{"formula": "Sr2PI", "sg": "No. 166", "xc": "PET-OMAD, Reuss's bound at 300 K (on a structure that the potential relaxed and DFT didn't)", "MLFF Reuss bound on the bulk modulus at T = 300 K [GPa]": 26}